Calculations on FeCoNi(010) surface (Imm2) (film 5.3 angstroms in thickness) with GGA-PBEsol yield a DOS near EF (about ±0.2 eV) of 1.263 states/eV per atom, a spin polarization near the Fermi level of -70.19 % and a largest atomic spin magnetic moment of 2.837 μ_B.

Calculations on Ag substituting for Na in Na2CaOF2 (P4/mmm) (1 in 8) with PET-OMAD-S (machine-learned potential) yield a substitution energy E_sub of 2.16 eV.

With PBE+D3(BJ), we obtain for WMoS₃Se (Cm) a volume per atom of 17.9 Å^3/atom.

Calculations on a sheet of Hf4Se3S5 (Cm) (1 layer) with HSE06@PBE yield a calculated bandgap of 1.57 eV.